Simulation summary

HSE06 ΔSCF on r2SCAN+rVV10 geometries run on NH2- and NH-covered beta-phase Si3N4(0001) (6.0 and 6.0 per nm², respectively), C atom (bonded to 3 H and B; one of 3 alike) of intact adsorbed BMe3, coverage 0.67 per nm² (remark: not checked against measurements) finished: core-level C 1s binding-energy shift (relative to C bonded to 3 H and B in gaseous BMe3) = -2.87 eV
r2SCAN ΔSCF on r2SCAN+rVV10 geometries run on a-SiO2 (4.1 OH/nm²), C atom (in a molecule with no bond to the surface; bonded to H, 2 C and Ru; C-C 1.42 Å, C-Ru 2.22 Å; one of 6 alike) of intact adsorbed (benzene)(1,3-cyclohexadiene)ruthenium, coverage 0.69 per nm² (remark: not checked against measurements; one small patch, and a learned potential made the glass; the surface is metastable, as it has a lower form) finished: core-level C 1s binding-energy shift (relative to C bonded to H, 2 C and Ru in gaseous Ru(C6H6)(chd), 1.42, 1.42 and 2.21 Å from its heavy neighbours) = -0.08 eV, initial-state part of the C 1s shift (relative to C bonded to H, 2 C and Ru in gaseous Ru(C6H6)(chd), 1.42, 1.42 and 2.21 Å from its heavy neighbours) = 0.66 eV, final-state (screening) part of the C 1s shift (relative to C bonded to H, 2 C and Ru in gaseous Ru(C6H6)(chd), 1.42, 1.42 and 2.21 Å from its heavy neighbours) = -0.74 eV
HSE06 ΔSCF run on heterostructure of SiO2 on 4H-SiC with (11-20) substrate orientation, C atom (bonded to 4 Si at 1.83 to 2.10 Å; 1.3 Å from the defect's centre; 0.7 Å into the 4H-SiC from the interface) at an O vacancy (charge 0; 0.6 Å into the amorphous SiO2 from the interface) in a stack (remark: atoms' shifts narrowly missed their lab check; one small model of the interface) finished: C 1s core-level shift relative to the mean binding energy inside defect-free 4H-SiC = 0.05 eV
HSE06 ΔSCF on r2SCAN+rVV10 geometries run on bare Si(100), with buckled dimers (p(2×2)), C atom (bonded to 2 H, C and Ga; C-C 1.52 Å, C-Ga 2.04 Å) of intact adsorbed GaEt3, coverage 0.85 per nm² (remark: not checked against measurements; at best metastable, as a reacted form is lower) finished: core-level C 1s binding-energy shift (relative to C bonded to 2 H, C and Ga in gaseous GaEt3) = -1.40 eV